Computed values

Crystal & Space group & Theory & Remark & Highest phonon wavenumber at q = 0 (without LO–TO splitting) [1/cm] \\
\hline
Mg$_{2}$ZnO$_{3}$ & Cc, No. 9 & r²SCAN & without LO-TO splitting & 554 \\
LaPtSi$_{2}$ & Cmcm, No. 63 & r²SCAN & without LO-TO splitting & 366 \\